Formula	Case	Functional	Remark	Result
clean surface of InGaZnO₄ in the amorphous phase	surface Ga atom (bonded to 3 O, and to N of the adsorbate; 1.0 Å below the adsorbate-free surface's top heavy atom) beside reacted Ta(NMe2)5 (split into C8H24N4Ta (on Ga and O) and C2H6N (on Ga)), surface coverage 0.86 nm⁻²	r2SCAN+rVV10	one small patch, and a learned potential made the glass; other products may be lower	shortest Ga–O bond length 1.79 Å; d_max(Ga–O) 1.93 Å; bond length between surface Ga and adsorbate N 1.92 Å
normal-density amorphous SiO₂ generated by bond switching	reaction Si-O + HF → Si-F + H-O of one molecule with one Si-O bond, one bond chosen as representative, 1.61 Å long, coordination 4 O at the attacked Si and 2 Si at the leaving O, angle at that O 141°	r2SCAN on r2SCAN+rVV10 geometries	barely checked against measurements; the glass is a bond-switching model; probably about 0.2 eV too low, to judge by coupled cluster on molecules; the highest of 2 saddles	transition state energy E_TS (referenced to the free gas and pristine glass) 1.31 eV; activation energy E_a from the lowest-energy pre-reaction state at the bond 1.51 eV